Calculated properties

compound; space group; case; method; remark; E_form [eV]
Al2 Ga1 In1 Sb4; Pm; neutral indium vacancy, relative to the pure elements, supercell of 32 atoms; PBEsol; -; 2.06
delafossite AgAlO₂; R3̄m; neutral oxygen vacancy, relative to the pure elements, supercell of 28 atoms; r2SCAN; -; 5.10
Cd1 Hg2 Te5 Zn2; Cm; neutral mercury-on-zinc antisite (site 2 of 2), relative to the pure elements, supercell of 30 atoms; PET-OMat-S (machine-learned potential); -; 0.64
Ge5 N8 Si1; F4̄3m; neutral germanium vacancy (4-fold site), relative to the pure elements, supercell of 28 atoms; r2SCAN; doubtful: it includes the strain energy of another functional's geometry; 8.91